Simulation summary

Q: What does HSE06 give for tetragonal zinc germanium nitride [P4̄m2]?
A: The magnetic moment is 0.00 μB per atom.

Q: What does r2SCAN+rVV10 give for trigonal NaRbSeO₃ [P3̄m1]?
A: The magnetic moment is 0.00 μB per atom.